Simulation summary

The reaction MoCl5 → MoCl4* + Cl* at a full inhibitor layer of butyl(dimethylamino)dimethylsilane (bound by SiMe2(nBu)(NMe2) → SiC8H20N* + ½ H2; 2.0 per nm²), less one molecule per cell, on clean (110) facet of W (in-plane cell area 1.48 nm², pressure of the gas 10 Pa) was studied in transition-state theory on rev-vdW-DF2//r²SCAN+rVV10 (remark: not checked against measurements; from a constrained structure, not a true saddle; its electronic state is in doubt; with estimated vibrations), where its Arrhenius activation energy of the reaction from the adsorbed state (400 °C) equals 0.43 eV, its log10 of the rate constant of the reaction from the adsorbed state in s⁻¹ (400 °C) equals 10.0 and its log10 of the forward rate per site in s⁻¹, ignoring the reverse reaction (400 °C) equals 4.1.